According to r2SCAN+rVV10, the band of the Hf-Cl stretch of Cl bonded to Hf (the higher in wavenumber of 2 such; one mode per cell) at the reacting site after the step Ge-O-H* + HfCl4 → Ge-O-HfCl3* + HCl (earlier: GeCl4 binds at O-H and loses Cl as HCl, then H2O replaces the grafted group's Cl with OH, releasing HCl (three times)) on α-cristobalite SiO2(101) with 4.9 single silanols per nm² (1.6 nm² cell) (remark: such values missed their lab check in r2SCAN+rVV10; the product may have lower forms; less sure, as it couples to atoms that were held) has a harmonic frequency of 397 1/cm and a harmonic frequency ω of the deuterated analog (D for H) of 396 1/cm.